Calculated properties

Compound, Symmetry, System, Method, Remark, Result
Bi₂Te₃, -, two-dimensional crystal, PBEsol+D3, doubtful, hole eff. mass (directional harmonic avg.) 0.643 m₀
ordered YScAl₀.₅In₀.₅N₃, No. 10, "(001)-plane biaxial strain: -4.5%, cell clamped out of plane", r2SCAN, -, avg. NN distance rNN 2.203 Å; shortest N–neighbor distance in the first coordination shell 2.126 Å; distance from N to its farthest first-shell neighbor 2.313 Å
YSiGeNbSe₈, No. 119, -, MACE-MPA-0 (machine-learned potential), -, mean atomic volume 27.3 Å^3/atom
ScInAl₂O₆, No. 164, [112̄0] axis strained uniaxially by -1%, PBEsol, -, avg. transverse strain εT 0.321 %
SrBi₂SnO₆, No. 155, -, MACE-MPA-0 (machine-learned potential), -, mean atomic volume 17.5 Å^3/atom
TiCrC, No. 160, -, PBE, -, ρ0 × λ (∥ c) 12.74 10⁻¹⁶ Ω m²
HfNiSi, F-43m, -, MACE-MPA-0 (machine-learned potential), -, incompressibility 163 GPa
ordered Sc₀.₇₅In₀.₂₅N, No. 12, "(001)-plane biaxial strain: -1.5%, cell clamped out of plane", PBE, -, computed Eg^dir 1.479 eV